intermediate formed when GeH4 oxidatively adds to RhCl(PF3) in the gas phase to afford RhH(GeH3)Cl(PF3), total spin 1, having the pre-existing bonds as well as the new ones
functional: ωB97X-D3(BJ)
r_Ge–H (bond cleaved in the reaction): 1.62 Å
Ge-H MBO (bond broken on reaction): 0.69
rhodium–germanium distance for the bond that the reaction forms: 2.47 Å
Mayer bond order (MBO) of the Rh–Ge bond created during the reaction: 0.54
rhodium–hydrogen distance for the bond that the reaction forms: 1.92 Å
Mayer bond order (MBO) of the Rh–H bond created during the reaction: 0.30

intermediate in the aqueous oxidation of the Ge-H bond of Ge(GeH3)(OH)2-H (a cluster model of germanium) by H2O2, 3 further explicit waters, etchant at 1 mol/L, multistep oxidation; at this point: adduct
functional: B3LYP-D4/C-PCM
r(Ge–H_leaving): 1.541 Å

the gas-phase oxidative addition W(CO)5 + GeH4 → WH(GeH3)(CO)5
functional: ωB97X-D3(BJ)
remark: a species has a lower, rearranged form
r(Ge···H) in the product (cleaved bond): 4.14 Å
Mayer bond index for the cleaved Ge-H bond in the product: 0.02
new W–Ge bond length in the product: 2.67 Å
W-Ge Mayer BO (bond formed, product): 0.66
new W–H bond length in the product: 1.76 Å
W-H Mayer BO (bond formed, product): 0.67